Crystal & Symmetry & Theory & Remark & Formation energy referenced to the F-43m phases of ZnSe and ZnTe [meV/atom] \\
\hline
Zn4Te3Se & P-43m & revPBE & doubtful: it includes the strain energy of another functional's geometry & 16.82 \\
Zn4TeSe3 & P-43m & revPBE & doubtful: it includes the strain energy of another functional's geometry & 19.08 \\